{"compound": "Sr2CrNbO6", "space_group": "C2/m, no. 12", "system": "under uniaxial strain of +3% in the [010] direction", "method": "PET-OMat-S+D3(BJ) (machine-learned potential)", "remark": "not the ground state; without LO-TO splitting", "maximum zone-center phonon frequency (no LO-TO splitting) [cm⁻¹]": 799}
{"compound": "InAlAsSb", "space_group": "Pmm2", "method": "r²SCAN", "remark": "without LO-TO splitting", "maximum zone-center phonon frequency (no LO-TO splitting) [cm⁻¹]": 340}
{"compound": "Ti2Si3C5", "space_group": "P3m1, no. 156", "system": "with the lattice vectors of W2Si3C5", "method": "r²SCAN", "remark": "without LO-TO splitting", "maximum zone-center phonon frequency (no LO-TO splitting) [cm⁻¹]": 816}
{"compound": "ZrTiSe2Te2", "space_group": "P3m1", "system": "-0.5% uniaxial strain along [11-20]", "method": "r2SCAN+D3(BJ)", "remark": "without LO-TO splitting", "maximum zone-center phonon frequency (no LO-TO splitting) [cm⁻¹]": 284}
{"compound": "Ta2Zr2MoP5", "space_group": "P-6m2, no. 187", "method": "PET-OMat-S (machine-learned potential)", "remark": "without LO-TO splitting", "maximum zone-center phonon frequency (no LO-TO splitting) [cm⁻¹]": 402}
{"compound": "In3GaAs3Sb", "space_group": "R3m, no. 160", "method": "HSE", "remark": "without LO-TO splitting", "maximum zone-center phonon frequency (no LO-TO splitting) [cm⁻¹]": 253}
{"compound": "MgHgBeS3", "space_group": "Imm2", "system": "-4.5% biaxial strain in the (001) plane, other dimensions held", "method": "GGA-PBEsol", "remark": "without LO-TO splitting", "maximum zone-center phonon frequency (no LO-TO splitting) [cm⁻¹]": 585}
{"compound": "AgIrS2", "space_group": "P-3m1, no. 164", "method": "HSE", "remark": "without LO-TO splitting", "maximum zone-center phonon frequency (no LO-TO splitting) [cm⁻¹]": 339}
{"compound": "Ge3Sn3S2Se4", "space_group": "P-3m1", "method": "PET-OMAD-S (machine-learned potential)", "remark": "without LO-TO splitting", "maximum zone-center phonon frequency (no LO-TO splitting) [cm⁻¹]": 223}
{"compound": "ZrTiSb2", "space_group": "R-3m, no. 166", "method": "PET-OMat-S (machine-learned potential)", "remark": "without LO-TO splitting", "maximum zone-center phonon frequency (no LO-TO splitting) [cm⁻¹]": 212}
{"compound": "Mg4VO5", "space_group": "I4/m, no. 87", "method": "HSE", "remark": "not the ground state; without LO-TO splitting", "maximum zone-center phonon frequency (no LO-TO splitting) [cm⁻¹]": 562}
{"compound": "Mg6ZnS2Se5", "space_group": "R3m, no. 160", "method": "GGA-PBEsol", "remark": "without LO-TO splitting", "maximum zone-center phonon frequency (no LO-TO splitting) [cm⁻¹]": 386}